Calculated properties

| Crystal | Case | Theory | Remark | Change in entropy from reactants to products at 298 K and 1 bar [J/(mol K)] | Zero-point energy correction to the reaction enthalpy [kJ mol⁻¹] |
|---|---|---|---|---|---|
| gas-phase oxidative addition Ru(acac)2(CO) + N2H4 → Ru(acac)2(NH2)2(CO) | acac: acetylacetonate | ωB97X-D3(BJ) | a species has a lower, rearranged form | -160.6 | -2.4 |
| the gas-phase ligand exchange GeH2(CH2CH3)2 + Zn(C2H5)2 → GeH(CH2CH3)3 + ZnH(C2H5) | - | ωB97X-D3(BJ) | - | -16.2 | -0.9 |
| insertion reaction RhCl3 + GeH2 → Rh(GeH2Cl)Cl2 in the gas phase | - | ωB97X-D3(BJ) | a ground state's spin is unsure | -130.7 | 15.0 |
| gas-phase reaction MoO2I2 + H2O2 → MoO2(OOH)I + HI | - | ωB97X-D3(BJ) | - | -11.9 | -11.1 |
| homogeneous gas-phase step Mo(N(CH3)2)4 + CH3 ⟶ CH4 + Mo(CH3NCH2)(N(CH3)2)3 | - | ωB97X-D3(BJ) | - | -1.3 | 10.7 |
| gas-phase reaction InF3 + H2O2 → In(OOH)F2 + HF | - | ωB97X-D3(BJ) | - | -3.8 | -6.3 |
| gas-phase abstraction Ru(chd)(CO)3 + O → Ru(cyclo[CH2CHCHCHCHCH])(CO)3 + OH | chd: 1,3-cyclohexadiene | ωB97X-D3(BJ) | - | 44.2 | -15.2 |
| gas-phase reaction SiH2I2 + CH3CH2OH → SiH2IOCH2CH3 + HI | - | ωB97X-D3(BJ) | - | -12.6 | -10.7 |
| the gas-phase reaction Ru(cyclo[CHCHCHCHN])(EtCp) + Si(O)(OSiH3)3 → Ru(cyclo[C(CHCH3)CHCHCHCH])(cyclo[CHCHCHCHN]) + Si(OH)(OSiH3)3 | second reactant: a molecular model of a non-bridging oxygen, which is an Si-O radical; surface modeled: silica | ωB97X-D3(BJ) | - | 5.3 | -7.1 |
| gas-phase silylation Co(tmeda)Cl2 + SiH2Cl2 → Co(SiHCl2)(tmeda)Cl + HCl | tmeda: tetramethylethylenediamine | ωB97X-D3(BJ) | - | -23.3 | -5.8 |